Computed values

With r²SCAN, we obtain for CaIr2Al3 intermetallic (Cmcm, #63) an average Bader charge of Ca of 1.40 e, an average Bader charge of Ir of -3.27 e and an average Bader charge of Al of 1.71 e.